Relaxed structures from a DFT study of Mn on Si's site at the Lomer edge dislocation in Si (Fd-3m)

They can include metastable forms and reference structures, such as a clean host or a free molecule. Learned potentials proposed many of the starting structures, and made any amorphous part.

The defect in the dipole's cell (MnSi559, charge +1, net moment 2 μB), relaxed in r2SCAN:
560
Lattice="19.118 -19.3038 -1.9265 19.1181 19.3038 1.9234 0 0 15.3992" pbc="T T T"
Si 19.157 -17.244 -0.002
Si 21.189 -15.866 -0.002
Si 17.331 -15.844 -0.002
Si 15.882 -11.681 -0.001
Si 19.618 -11.741 -0.002
Si 23.463 -11.734 -0.002
Si 12.096 -11.587 -0.001
Si 25.446 -10.372 -0.002
Si 10.189 -10.287 -0.001
Si 14.024 -10.316 -0.001
Si 17.774 -10.32 -0.002
Si 21.545 -10.348 -0.002
Si 8.273 -6.463 0
Si 12.115 -6.466 -0.001
Si 15.82 -6.317 -0.001
Si 19.531 -6.194 -0.002
Si 23.399 -6.167 -0.003
Si 27.356 -6.04 -0.003
Si 31.28 -6.041 -0.003
Si 10.195 -5.231 -0.001
Si 6.491 -5.013 0
Si 13.9 -5.019 -0.001
Si 17.576 -4.821 -0.001
Si 21.399 -4.806 -0.002
Si 25.296 -4.743 -0.002
Si 33.34 -4.745 -0.004
Si 29.318 -4.579 -0.004
Si 9.007 -1.237 -0.001
Si 11.391 -1.239 0
Si 5.409 -0.759 0.001
Si 14.99 -0.761 0
Si 1.536 -0.705 0.001
Si 18.87 -0.706 0.003
Si 22.754 -0.658 0.011
Si 35.903 -0.667 -0.002
Si 31.982 -0.568 -0.008
Si 26.7 -0.527 0.013
Si 18.841 -18.591 1.924
Si 17.555 -14.489 1.92
Si 21.381 -14.496 1.922
Si 19.514 -13.11 1.921
Si 23.387 -13.137 1.922
Si 15.803 -12.995 1.92
Si 10.191 -9.004 1.923
Si 14.034 -9.024 1.92
Si 17.778 -8.984 1.923
Si 21.548 -8.956 1.922
Si 25.448 -8.937 1.922
Si 29.315 -8.931 1.922
Si 8.262 -7.737 1.925
Si 12.124 -7.742 1.923
Si 15.881 -7.634 1.923
Si 19.625 -7.562 1.923
Si 23.47 -7.57 1.922
Si 27.378 -7.488 1.922
Si 10.197 -3.986 1.924
Si 6.586 -3.713 1.925
Si 13.809 -3.718 1.924
Si 17.393 -3.463 1.923
Si 21.224 -3.435 1.923
Si 33.47 -3.351 1.923
Si 25.175 -3.346 1.922
Si 29.329 -3.121 1.923
Si 8.509 -2.47 1.924
Si 11.887 -2.473 1.924
Si 4.987 -2.092 1.925
Si 15.409 -2.097 1.923
Si 19.206 -2.057 1.924
Si 23.073 -2.025 1.923
Si 35.569 -2.021 1.922
Si 27.08 -1.907 1.923
Si 31.576 -1.905 1.923
Si 7.936 1.899 1.924
Si 12.467 1.897 1.924
Si 3.92 2.026 1.925
Si 16.495 2.025 1.924
Mn 27.071 2.029 1.919
Si 20.407 2.065 1.924
Si 24.295 2.133 1.924
Si 34.435 2.105 1.922
Si 30.851 2.509 1.922
Si 10.199 3.112 1.924
Si 6.035 3.345 1.924
Si 14.37 3.343 1.924
Si 18.349 3.441 1.924
Si 22.229 3.496 1.924
Si 28.841 3.669 1.921
Si 32.816 3.726 1.922
Si 25.794 3.955 1.923
Si 8.256 7.481 1.924
Si 12.134 7.481 1.924
Si 16.042 7.569 1.924
Si 19.884 7.569 1.924
Si 23.608 7.648 1.923
Si 27.371 7.761 1.923
Si 10.195 8.923 1.924
Si 14.06 8.932 1.924
Si 17.957 8.959 1.924
Si 21.717 9.003 1.923
Si 25.454 9.029 1.923
Si 23.681 13.005 1.923
Si 16.115 13.134 1.924
Si 19.976 13.116 1.924
Si 18.111 14.501 1.923
Si 21.927 14.496 1.924
Si 19.191 -17.248 3.848
Si 21.209 -15.865 3.847
Si 17.381 -15.842 3.848
Si 15.879 -11.684 3.845
Si 19.616 -11.742 3.846
Si 23.463 -11.734 3.847
Si 12.076 -11.614 3.81
Si 25.446 -10.372 3.847
Si 14.008 -10.334 3.827
Si 17.771 -10.321 3.846
Si 21.544 -10.348 3.846
Si 12.115 -6.468 3.848
Si 15.82 -6.317 3.847
Si 19.531 -6.194 3.847
Si 23.399 -6.167 3.847
Si 27.356 -6.04 3.848
Si 31.28 -6.041 3.848
Si 10.196 -5.232 3.849
Si 6.492 -5.014 3.85
Si 13.9 -5.02 3.848
Si 17.576 -4.822 3.847
Si 21.399 -4.806 3.848
Si 25.296 -4.743 3.847
Si 33.34 -4.745 3.849
Si 29.319 -4.579 3.849
Si 9.008 -1.237 3.849
Si 11.391 -1.239 3.849
Si 5.409 -0.759 3.849
Si 14.99 -0.761 3.847
Si 1.536 -0.704 3.849
Si 18.869 -0.707 3.845
Si 22.753 -0.658 3.837
Si 35.902 -0.667 3.846
Si 26.699 -0.528 3.833
Si 7.545 0.549 3.849
Si 12.853 0.547 3.849
Si 3.599 0.672 3.849
Si 16.802 0.669 3.848
Si 20.687 0.711 3.849
Si 34.091 0.761 3.85
Si 10.196 4.572 3.849
Si 6.164 4.742 3.849
Si 14.227 4.739 3.849
Si 18.125 4.807 3.848
Si 32.99 5.021 3.842
Si 29.206 5.111 3.757
Si 8.23 6.034 3.849
Si 12.161 6.032 3.848
Si 16.118 6.166 3.848
Si 19.983 6.199 3.846
Si 31.141 6.382 3.802
Si 17.959 10.349 3.85
Si 25.455 10.308 3.85
Si 14.061 10.367 3.849
Si 16.039 11.733 3.849
Si 23.611 11.694 3.849
Si 12.133 11.816 3.849
Si 19.876 11.751 3.849
Si 18.293 15.87 3.849
Si 22.118 15.85 3.849
Si 20.307 17.255 3.848
Si 10.198 -10.277 3.852
Si 8.274 -6.464 3.85
Si 31.981 -0.568 3.853
Si 24.577 0.773 3.858
Si 28.202 1.245 3.891
Si 30.552 1.234 3.854
Si 21.944 4.825 3.856
Si 25.594 5.107 3.911
Si 23.652 6.359 3.864
Si 27.403 6.507 3.862
Si 21.722 10.334 3.851
Si 18.846 -18.59 5.774
Si 17.573 -14.485 5.772
Si 21.39 -14.495 5.772
Si 19.525 -13.106 5.773
Si 23.392 -13.135 5.772
Si 15.821 -12.991 5.773
Si 10.198 -9.001 5.778
Si 14.027 -9.037 5.757
Si 17.777 -8.986 5.771
Si 21.547 -8.956 5.771
Si 25.448 -8.937 5.772
Si 29.314 -8.931 5.772
Si 8.265 -7.738 5.775
Si 12.128 -7.74 5.774
Si 15.875 -7.642 5.765
Si 19.623 -7.563 5.772
Si 23.469 -7.571 5.771
Si 27.377 -7.488 5.772
Si 10.198 -3.987 5.774
Si 6.586 -3.712 5.774
Si 13.81 -3.718 5.772
Si 17.392 -3.464 5.772
Si 21.227 -3.429 5.768
Si 25.176 -3.335 5.764
Si 33.469 -3.349 5.775
Si 29.327 -3.117 5.774
Si 8.51 -2.471 5.773
Si 11.888 -2.473 5.774
Si 4.987 -2.091 5.774
Si 15.409 -2.096 5.772
Si 19.204 -2.055 5.772
Si 23.074 -2.011 5.769
Si 35.567 -2.018 5.772
Si 27.084 -1.891 5.779
Si 31.574 -1.905 5.779
Si 7.938 1.898 5.774
Si 12.455 1.896 5.773
Si 3.933 2.025 5.774
Si 16.459 2.021 5.773
Si 20.317 2.052 5.773
Si 24.112 2.103 5.779
Si 34.513 2.098 5.772
Si 27.617 2.473 5.792
Si 30.996 2.487 5.777
Si 10.196 3.111 5.773
Si 6.041 3.345 5.774
Si 14.351 3.342 5.774
Si 18.3 3.437 5.773
Si 22.123 3.461 5.776
Si 25.702 3.728 5.78
Si 32.921 3.725 5.771
Si 29.298 3.996 5.761
Si 8.256 7.481 5.774
Si 12.134 7.48 5.774
Si 16.043 7.568 5.774
Si 19.885 7.566 5.774
Si 23.606 7.654 5.792
Si 27.386 7.774 5.787
Si 10.195 8.922 5.774
Si 14.06 8.931 5.773
Si 17.958 8.957 5.773
Si 21.714 9.005 5.779
Si 25.456 9.026 5.775
Si 23.682 13.005 5.774
Si 16.115 13.134 5.775
Si 19.976 13.116 5.775
Si 18.111 14.501 5.774
Si 21.927 14.495 5.774
Si 19.195 -17.247 7.698
Si 21.212 -15.864 7.698
Si 17.386 -15.84 7.698
Si 15.888 -11.679 7.699
Si 19.623 -11.739 7.698
Si 23.466 -11.733 7.697
Si 12.115 -11.562 7.699
Si 25.448 -10.371 7.698
Si 10.194 -10.285 7.699
Si 14.04 -10.299 7.699
Si 17.779 -10.318 7.699
Si 21.549 -10.345 7.698
Si 8.277 -6.463 7.699
Si 12.121 -6.465 7.698
Si 15.813 -6.33 7.697
Si 19.532 -6.193 7.695
Si 23.399 -6.163 7.693
Si 27.354 -6.04 7.697
Si 31.279 -6.041 7.697
Si 10.199 -5.232 7.699
Si 6.493 -5.013 7.699
Si 13.903 -5.017 7.698
Si 17.57 -4.829 7.696
Si 21.399 -4.802 7.694
Si 25.298 -4.737 7.694
Si 33.34 -4.745 7.699
Si 29.316 -4.579 7.699
Si 9.006 -1.238 7.699
Si 11.389 -1.241 7.699
Si 5.41 -0.76 7.699
Si 14.982 -0.765 7.698
Si 1.538 -0.705 7.699
Si 18.852 -0.712 7.698
Si 22.727 -0.666 7.698
Si 35.902 -0.665 7.697
Si 26.667 -0.547 7.702
Si 31.964 -0.546 7.698
Si 7.546 0.549 7.699
Si 12.847 0.547 7.699
Si 3.602 0.672 7.699
Si 16.79 0.668 7.698
Si 20.662 0.709 7.699
Si 24.536 0.766 7.701
Si 34.095 0.767 7.698
Si 28.126 1.235 7.712
Si 30.504 1.242 7.698
Si 10.195 4.571 7.699
Si 6.167 4.742 7.699
Si 14.223 4.739 7.699
Si 18.117 4.807 7.698
Si 21.93 4.82 7.7
Si 25.606 5.036 7.702
Si 33.011 5.025 7.696
Si 29.302 5.236 7.696
Si 8.231 6.034 7.699
Si 12.159 6.033 7.699
Si 16.114 6.166 7.699
Si 19.978 6.198 7.699
Si 23.676 6.319 7.7
Si 27.391 6.481 7.698
Si 31.222 6.467 7.692
Si 17.959 10.348 7.699
Si 21.721 10.336 7.704
Si 25.458 10.307 7.701
Si 14.061 10.366 7.699
Si 16.039 11.732 7.699
Si 23.613 11.692 7.699
Si 12.133 11.815 7.699
Si 19.875 11.751 7.701
Si 18.291 15.873 7.698
Si 22.117 15.852 7.698
Si 20.306 17.257 7.698
Si 18.846 -18.59 9.623
Si 17.573 -14.486 9.623
Si 21.39 -14.495 9.623
Si 19.525 -13.107 9.623
Si 23.392 -13.135 9.622
Si 15.821 -12.992 9.624
Si 10.199 -9 9.62
Si 14.029 -9.035 9.64
Si 17.779 -8.982 9.625
Si 21.549 -8.952 9.623
Si 25.448 -8.935 9.623
Si 29.314 -8.931 9.623
Si 8.265 -7.738 9.623
Si 12.129 -7.739 9.623
Si 15.877 -7.64 9.632
Si 19.626 -7.558 9.624
Si 23.472 -7.564 9.623
Si 27.377 -7.487 9.623
Si 10.197 -3.987 9.624
Si 6.585 -3.713 9.624
Si 13.808 -3.719 9.624
Si 17.387 -3.467 9.621
Si 21.219 -3.436 9.622
Si 25.166 -3.345 9.622
Si 33.466 -3.344 9.622
Si 29.321 -3.116 9.622
Si 8.509 -2.471 9.623
Si 11.886 -2.474 9.624
Si 4.987 -2.092 9.624
Si 15.406 -2.097 9.623
Si 19.198 -2.059 9.622
Si 23.062 -2.021 9.622
Si 35.568 -2.018 9.622
Si 27.066 -1.906 9.622
Si 31.57 -1.896 9.622
Si 7.939 1.898 9.624
Si 12.452 1.896 9.624
Si 3.935 2.025 9.624
Si 16.455 2.021 9.623
Si 20.311 2.053 9.623
Si 24.106 2.103 9.623
Si 34.518 2.101 9.621
Si 27.616 2.484 9.621
Si 30.999 2.48 9.622
Si 10.195 3.111 9.624
Si 6.042 3.345 9.624
Si 14.348 3.342 9.624
Si 18.295 3.437 9.624
Si 22.118 3.461 9.623
Si 25.698 3.73 9.622
Si 32.92 3.724 9.621
Si 29.307 3.991 9.622
Si 8.257 7.481 9.624
Si 12.133 7.48 9.624
Si 16.041 7.568 9.624
Si 19.882 7.566 9.624
Si 23.612 7.633 9.623
Si 27.38 7.756 9.623
Si 10.195 8.923 9.624
Si 14.06 8.931 9.624
Si 17.957 8.957 9.624
Si 21.722 8.993 9.623
Si 25.456 9.018 9.623
Si 23.682 13.006 9.622
Si 16.115 13.134 9.625
Si 19.975 13.119 9.623
Si 18.11 14.504 9.623
Si 21.927 14.497 9.623
Si 19.192 -17.248 11.548
Si 21.209 -15.865 11.548
Si 17.381 -15.842 11.548
Si 19.617 -11.741 11.549
Si 23.463 -11.734 11.548
Si 25.446 -10.371 11.548
Si 10.198 -10.277 11.545
Si 17.772 -10.32 11.549
Si 21.545 -10.346 11.547
Si 8.274 -6.463 11.549
Si 12.116 -6.467 11.55
Si 27.355 -6.039 11.547
Si 31.28 -6.04 11.547
Si 10.196 -5.232 11.549
Si 6.492 -5.013 11.549
Si 17.577 -4.819 11.55
Si 33.34 -4.745 11.545
Si 29.317 -4.579 11.546
Si 9.006 -1.238 11.548
Si 11.389 -1.241 11.549
Si 5.41 -0.76 11.549
Si 14.982 -0.764 11.548
Si 1.538 -0.705 11.55
Si 18.852 -0.713 11.548
Si 22.727 -0.666 11.548
Si 35.902 -0.665 11.546
Si 26.667 -0.547 11.543
Si 31.964 -0.546 11.546
Si 7.546 0.549 11.549
Si 12.847 0.547 11.549
Si 3.602 0.672 11.549
Si 16.79 0.668 11.548
Si 20.662 0.708 11.547
Si 24.536 0.765 11.545
Si 34.095 0.767 11.545
Si 28.126 1.235 11.53
Si 30.504 1.242 11.545
Si 10.195 4.571 11.549
Si 6.167 4.742 11.549
Si 14.223 4.739 11.549
Si 18.117 4.807 11.549
Si 21.93 4.82 11.547
Si 25.606 5.036 11.543
Si 33.011 5.025 11.547
Si 29.302 5.235 11.548
Si 8.231 6.034 11.549
Si 12.159 6.033 11.549
Si 16.114 6.166 11.549
Si 19.978 6.198 11.548
Si 23.677 6.319 11.546
Si 27.391 6.481 11.547
Si 17.959 10.347 11.549
Si 21.721 10.336 11.542
Si 25.458 10.307 11.545
Si 14.061 10.366 11.549
Si 16.04 11.731 11.549
Si 23.613 11.693 11.546
Si 12.133 11.816 11.549
Si 19.875 11.752 11.546
Si 18.291 15.872 11.549
Si 22.117 15.851 11.548
Si 20.307 17.256 11.548
Si 15.879 -11.683 11.552
Si 12.077 -11.613 11.587
Si 14.009 -10.333 11.57
Si 15.821 -6.315 11.551
Si 19.533 -6.191 11.55
Si 23.401 -6.162 11.551
Si 13.9 -5.019 11.55
Si 21.4 -4.801 11.551
Si 25.299 -4.737 11.551
Si 31.223 6.467 11.552
Si 18.842 -18.592 13.473
Si 17.555 -14.488 13.475
Si 21.381 -14.496 13.473
Si 19.514 -13.11 13.473
Si 23.387 -13.137 13.473
Si 15.803 -12.994 13.476
Si 10.191 -9.004 13.475
Si 14.034 -9.024 13.477
Si 17.777 -8.984 13.473
Si 21.548 -8.956 13.472
Si 25.448 -8.937 13.472
Si 29.314 -8.931 13.472
Si 8.262 -7.737 13.474
Si 12.124 -7.742 13.475
Si 15.881 -7.634 13.474
Si 19.625 -7.562 13.473
Si 23.469 -7.571 13.472
Si 27.377 -7.488 13.472
Si 10.197 -3.986 13.474
Si 6.585 -3.713 13.474
Si 13.809 -3.717 13.475
Si 17.394 -3.46 13.475
Si 21.227 -3.427 13.478
Si 25.176 -3.334 13.48
Si 33.469 -3.349 13.469
Si 29.327 -3.117 13.471
Si 8.509 -2.47 13.474
Si 11.887 -2.473 13.474
Si 4.986 -2.092 13.475
Si 15.409 -2.095 13.474
Si 19.206 -2.052 13.476
Si 23.074 -2.011 13.478
Si 35.568 -2.018 13.471
Si 27.084 -1.89 13.465
Si 31.574 -1.905 13.465
Si 7.938 1.898 13.474
Si 12.455 1.896 13.474
Si 3.934 2.025 13.474
Si 16.46 2.021 13.474
Si 20.317 2.052 13.473
Si 24.112 2.103 13.468
Si 34.514 2.098 13.47
Si 27.617 2.473 13.45
Si 30.996 2.487 13.466
Si 10.196 3.111 13.474
Si 6.041 3.344 13.474
Si 14.351 3.342 13.474
Si 18.3 3.437 13.474
Si 22.123 3.461 13.471
Si 25.702 3.728 13.465
Si 32.921 3.725 13.472
Si 29.299 3.996 13.483
Si 8.256 7.481 13.474
Si 12.134 7.48 13.474
Si 16.043 7.568 13.474
Si 19.885 7.566 13.473
Si 23.606 7.654 13.453
Si 27.386 7.774 13.458
Si 10.195 8.922 13.474
Si 14.06 8.931 13.474
Si 17.958 8.956 13.475
Si 21.715 9.005 13.467
Si 25.457 9.026 13.47
Si 23.682 13.005 13.471
Si 16.115 13.135 13.473
Si 19.976 13.116 13.472
Si 18.111 14.502 13.473
Si 21.927 14.496 13.473
Si 28.205 1.244 15.349
Si 25.594 5.107 15.334
Si 7.545 0.549 15.399
Si 12.853 0.547 15.399
Si 3.599 0.671 15.399
Si 16.803 0.669 15.398
Si 20.689 0.713 15.398
Si 24.578 0.774 15.389
Si 34.092 0.76 15.393
Si 30.554 1.234 15.39
Si 10.196 4.572 15.399
Si 6.164 4.742 15.399
Si 14.227 4.739 15.399
Si 18.125 4.807 15.4
Si 21.944 4.825 15.391
Si 32.99 5.021 15.402
Si 8.23 6.034 15.399
Si 12.16 6.033 15.399
Si 16.118 6.166 15.4
Si 19.983 6.2 15.401
Si 23.652 6.359 15.382
Si 31.142 6.383 15.441
Si 27.403 6.507 15.383
Si 17.959 10.349 15.398
Si 21.722 10.334 15.395
Si 25.455 10.308 15.396
Si 14.061 10.366 15.398
Si 16.039 11.733 15.398
Si 23.612 11.694 15.397
Si 12.133 11.816 15.398
Si 19.876 11.75 15.398
Si 18.291 15.871 15.398
Si 22.117 15.851 15.398
Si 20.306 17.256 15.398
Si 29.206 5.111 15.487
